Compound; System; Theory; Remark; Standard deviation of per-atom Ga 1s binding-energy shifts in the initial-state approximation [eV]; Most negative Ga 1s core-level binding-energy shift from the average (initial-state approximation) [eV]; Maximum initial-state Ga 1s binding-energy shift relative to the mean over these atoms [eV]
reduced-density amorphous InGaZnO₄ (ρ = 5.24 g cm⁻³); 24 Ga atoms, defect-free, melt-quenched sample 2; r2SCAN; "not checked against measurements; a learned potential made the glass"; 0.19; -0.57; 0.38
amorphous oxide of In and Ga in the atomic ratio 1:5; 60 Ga atoms, defect-free, melt-quenched sample 2; r2SCAN; "not checked against measurements; a learned potential made the glass"; 0.20; -0.41; 0.42
amorphous indium gallium zinc oxide with an atomic ratio of In:Ga:Zn = 1:2:1; 36 Ga atoms, defect-free, melt-quenched sample 1; r2SCAN; "not checked against measurements; a learned potential made the glass"; 0.19; -0.31; 0.42
amorphous In-Ga-Zn oxide (In:Ga:Zn = 5:1:3); 8 Ga atoms, defect-free, quenched sample 1; r2SCAN; "not checked against measurements; a learned potential made the glass"; 0.25; -0.42; 0.37
amorphous In-Ga-Zn oxide (In:Ga:Zn = 2:1:1); 18 Ga atoms, defect-free, quenched sample 5; r2SCAN; "not checked against measurements; a learned potential made the glass"; 0.22; -0.64; 0.25
amorphous indium gallium zinc oxide with an atomic ratio of In:Ga:Zn = 2:1:2; 14 Ga atoms, defect-free, melt-quenched sample 2; r2SCAN; "not checked against measurements; a learned potential made the glass"; 0.17; -0.37; 0.21
amorphous indium gallium zinc oxide with an atomic ratio of In:Ga:Zn = 4:2:3; 16 Ga atoms, defect-free, melt-quenched sample 2; r2SCAN; "not checked against measurements; a learned potential made the glass"; 0.25; -0.53; 0.35
amorphous In-Ga-Zn oxide (In:Ga:Zn = 5:1:6); 6 Ga atoms, defect-free, quenched sample 4; r2SCAN; "not checked against measurements; a learned potential made the glass"; 0.16; -0.20; 0.20